Formula; System; Method; Remark; Isotropic ⁵¹V hyperfine coupling a [MHz]; Axial ⁵¹V hyperfine coupling b (A∥ = a + 2b) [MHz]
4H-SiC; F dopant on a C site neighboring a vanadium dopant on a Si site, 4H polytype, charge 0, spin 1, on the hexagonal site of Si and the quasi-cubic site of C, about Cs symmetry, nucleus: V with 1 F at 1.95 Å and 3 C at 1.99 to 2.01 Å, part of the defect and with the most spin; DD-PBE0 on HSE06 geometries; "transition-metal guests' couplings missed their lab check; the orbital term is left out, and may be large"; -55.4; -33.8